Within HSE06 on r²SCAN geometries, H interstitial at the (111) ISF in aluminum arsenide in F-43m (defect charge of +1) (remark: not checked against measurements) is found to have a minimum segregation energy over sites in the planar fault, for the side of the polar fault on which the defect has the lower energy, negative if bound to the fault of -0.045 eV.